DFT results

compound	system	functional	remark	result
bare SnO₂(110) in the rutile structure	ordered monolayer of the carboxylic acid C19H38O2 (R-COOH → RCOO* + H*, R = octadecyl, H* on a surface anion), 2.33 molecules per square nanometre, with 1 in the computational cell	rev-vdW-DF2	this kind of calculation missed its lab check; sensitive to the slab's thickness; such changes were mostly too negative	change in work function on coating (the step in the vacuum level, with no band bending) -1.92 eV
bare Pt(111)	ordered monolayer of the amine C4H11N (R-NH2 → RNH2*, R = butyl), 3.75 molecules per nm², 1 per cell	BEEF-vdW on rev-vdW-DF2 geometries	this kind of calculation missed its lab check; such changes were mostly too negative	change in work function on coating -3.07 eV
bare (100)-oriented copper surface	ordered monolayer of the phosphonic acid C6H2F5O3P (R-PO(OH)2 → RPO3H* + ½ H2, R = pentafluorophenyl), 2.63 molecules per square nanometre, with 1 in the computational cell	r²SCAN+rVV10 on rev-vdW-DF2 geometries	this kind of calculation missed its lab check; such changes were mostly too negative	change in work function on coating -0.23 eV
bare (111)-oriented rhodium surface	ordered monolayer of the thiol C12H10S (R-SH → RS* + ½ H2, R = biphenyl-4-yl), 4.6 molecules per square nanometre, with 2 in the computational cell	rev-vdW-DF2	this kind of calculation missed its lab check; such changes were mostly too negative	change in work function on coating -2.27 eV
Ge(111):H (1 H per topmost Ge)	ordered monolayer of the alkene C12H7F17 (Ge-H* + R-CH=CH2 → Ge-CH2CH2R*, R = 1H,1H,2H,2H-perfluorodecyl), 3.61 molecules per square nanometre, with 2 in the computational cell	r²SCAN+rVV10 on rev-vdW-DF2 geometries	this kind of calculation missed its lab check; such changes were mostly too negative	change in work function on coating (the step in the vacuum level, with no band bending) 1.00 eV
unmodified HfO₂(001) in the monoclinic phase	ordered monolayer of the carboxylic acid C13H10O2 (R-COOH → RCOO* + H*, R = biphenyl-4-yl, H* on a surface anion), 2.53 molecules per square nanometre, with 2 in the computational cell	r²SCAN+rVV10 on rev-vdW-DF2 geometries	this kind of calculation missed its lab check; such changes were mostly too negative; the surface may rebuild to a lower form; includes a rearrangement of the surface	change in work function on coating (the step in the vacuum level, with no band bending) -1.88 eV
bare CoSi2(111), ending in a Si-Co-Si trilayer	ordered monolayer of the phosphonic acid C12H27O3P (R-PO(OH)2 → RPO3H* + ½ H2, R = dodecyl), 3.28 molecules per square nanometre, with 2 in the computational cell	optB88-vdW on rev-vdW-DF2 geometries	this kind of calculation missed its lab check; such changes were mostly too negative; noisy by about 0.05 eV	change in work function on coating -1.12 eV
bare (110)-oriented tungsten surface	ordered monolayer of the phosphonic acid C7H9O3P (R-PO(OH)2 → RPO3H* + ½ H2, R = benzyl), 4.04 molecules per square nanometre, with 2 in the computational cell	rev-vdW-DF2	this kind of calculation missed its lab check; such changes were mostly too negative	change in work function on coating -2.46 eV